First-principles data

PBEsol on r2SCAN geometries run on F-modified Si(100) (8.5 F atoms/nm² added to the clean p(2×2) buckled-dimer surface), recoil ejection of F from the surface, 1.18 nm² slab at 0 K, outermost F launched along the outward normal, 1 bond to substrate Si (remark: the same calculation in r2SCAN missed its lab check on differences between elements' cohesive energies) finished: energy cost of removing a neutral fluorine atom with all atomic positions fixed = 6.08 eV